Formula & Space group & System & Method & Result \\
\hline
CuCr$_3$O$_8$ & C2/m & - & r2SCAN+U & mean atomic volume 11.7 A^3/atom \\
Cs4SrPb3F12 & Im-3m & - & r2SCAN & mean Cs Bader volume 37.8 Å3; mean Sr Bader volume 16.6 Å3; mean Pb Bader volume 20.9 Å3; mean F Bader volume 18.0 Å3 \\
Ti$_2$Rh & I4/mmm & - & r2SCAN & mean imaginary dielectric constant ε₂ due to interband transitions at wavelengths of 800 to 2500 nm 45 \\
Rb$_3$Y$_2$ScTe$_6$ & C2/m & - & HSE06 & computed bandgap energy 1.86 eV \\
CrRuO4 & Cmmm & - & r2SCAN+U & electronic density of states at the Fermi level N(E$_F$) 0.34 per eV per atom \\
YTi$_4$Rh$_5$ & P4/mmm & - & r2SCAN & volume-specific absorption cross-section σ$_{abs}$/V of a small sphere in H₂O (400–700 nm) 11 μm²/μm³; volume-specific absorption cross-section σ$_{abs}$/V of a small sphere in H₂O (700–1350 nm) 6.2 μm²/μm³ \\
RhPd$_3$Sb$_2$ & C2/m & - & r2SCAN & Rh 4d orbital occupancy per atom 8.5; occupied Rh 4d band centre relative to E$_F$ -2.62 eV; Pd 4d orbital occupancy per atom 9.3; occupied Pd 4d band centre relative to E$_F$ -3.19 eV; Sb 5s orbital occupancy per atom 1.6; occupied Sb 5s band centre relative to E$_F$ -10.00 eV \\
NaCeSnCl6 & P-31c & - & r2SCAN+U & first-neighbor distance r(Ce–Cl) 2.77 Å; first-neighbor distance r(Na–Cl) 2.79 Å; first-neighbor distance r(Sn–Cl) 2.86 Å \\
Rb$_2$SnTeS$_5$ & Cmc2$_1$ & - & r2SCAN+rVV10 & mean atomic volume 29.1 A^3/atom \\
LiTiO$_2$ & P-1 & - & r2SCAN+U & Ti 3d orbital occupancy per atom 2.2; Ti 3d-band center vs. VBM (occupied states) -3.79 eV; O 2p orbital occupancy per atom 5.1; O 2p-band center vs. VBM (occupied states) -5.24 eV \\
Ba2PdGa5 & Cmcm & - & r2SCAN & principal component of the electric field gradient at the palladium site 15.6 ×10²¹ V/m²; Pd-site field-gradient asymmetry parameter 0.20; Pd quadrupolar coupling magnitude 249 MHz; maximum palladium nuclear quadrupole resonance (NQR) frequency 74.1 MHz \\
Ag$_3$Au$_7$Al$_2$ & P-1 & - & r2SCAN & mean Ag Bader volume 17.6 Å3; mean Au Bader volume 21.8 Å3; mean Al Bader volume 6.9 Å3 \\
K2ThSnTe4 & P2/m & - & r2SCAN+rVV10 & computed bandgap energy 1.12 eV \\
C15H13ClO4 & P-1 & - & r2SCAN+rVV10 shifted to the HSE06 gap & E$_{onset}$ (direct absorption, α = 1/μm) 3.49 eV; computed optical absorption onset relative to E$_g$ 0.07 eV; E$_{onset}$ (direct absorption, α = 10/μm) 3.55 eV; direct optical absorption coefficient α at λ = 589 nm 0.00 per μm; theoretical maximum power conversion efficiency of a 0.5 μm thick solar cell from direct absorption 1.3 % \\
RbFeIO$_6$ & P312 & - & r2SCAN & mean atomic volume 15.7 A^3/atom \\
Rb$_6$IF$_{12}$ & R-3 & - & HSE06 & computed minimum direct energy gap 0.11 eV; computed E$_g$^SOC 0.11 eV \\
Na$_5$SiP$_3$ & P2$_1$/c & - & r2SCAN & energy offset between the first and second valence bands 0.00 eV \\
Cu3(OH)2F4 & P21/c & - & r2SCAN & average electron effective mass 13.00 mₑ \\
LaPt$_3$Si & I4mm & - & r2SCAN & Si 3p orbital occupancy per atom 2.7; occupied Si 3p band centre relative to E$_F$ -4.65 eV \\
MnRhGe & Pnma & - & r2SCAN & local magnetic moment on Mn 3.90 μ_B; local magnetic moment on Rh 0.18 μ_B; local magnetic moment on Ge -0.09 μ_B \\
La8RhIr4 & R-3m & - & r2SCAN & DOS(E$_F$) (with SOC) 0.73 per eV per atom; cohesive energy with SOC 5.41 eV per atom \\
Ti$_2$Ni$_4$GaAl & P4/mmm & - & r2SCAN & mean Ti Bader volume 9.4 Å3; mean Ni Bader volume 15.1 Å3; mean Ga Bader volume 13.4 Å3; mean Al Bader volume 6.9 Å3 \\
Tm2OsB6 & Pbam & 189Os Mössbauer spectrum & r2SCAN & Os Mössbauer isomer shift with respect to the ¹⁸⁹Ir source 0.02 mm/s \\
Li2OsO5 & Cc & - & r2SCAN + spin-orbit coupling & VB spin splitting 0.00 meV; conduction band spin-splitting energy 32 meV \\